First-principles data

YCo₆P₄ (#187)
functional: r²SCAN
modulus of rigidity (G): 106 GPa
Young modulus: 271 GPa

zinc molybdenum oxide (#13)
functional: rev-vdW-DF2
total magnetic moment per atom: 0.00 μ_B/atom